DFT results

Q: What does r2SCAN give for MgHfCuIn [P4mm, no. 99]?
A: The CIE L* is 78, the colour parameter a* is 1, the CIE b* is -3 and the C* (CIELAB color) is 3.